DFT results

tsumoite (BiTe) by PBE+D3(BJ) -> a-axis lattice constant 4.427 Å, unit-cell edge length c 23.80 Å; vs measured: a = 6.47 Å (298 K)